First-principles data

With BEEF-vdW, we obtain for N3P3Rb2 (#69) a volume of 28 A^3/atom.
With PET-OMat-S (machine-learned potential), we obtain for F3O3Rb3W (#146) a volume of 20 A^3/atom.